Simulation summary

Task: estimate the PBEsol (partly with r2SCAN force constants) + T-matrix and Boltzmann transport result for Pb on C's site in 3C-SiC in F-43m (charge +3, 3 unpaired electrons, no free-carrier scattering) (remark: the same calculation in r2SCAN missed its lab check on dopants that give free carriers; the defect's scattering is probably a little low; leaves out scattering by the defect's spin or reorientation; from a small supercell, whose images affect the defect strongly).
Answer: phononic thermal conductivity at 300 K with 1 × 10¹⁷ defects per cubic centimeter 479 W/mK, k_L (300 K, defect conc. 1e18 cm⁻³) 460 W/mK, 300 K lattice thermal conductivity at a defect density of 1E19 cm-3 354 W/mK and κ_ph (T = 300 K, N_def = 1 × 10²⁰ cm⁻³) 139 W/mK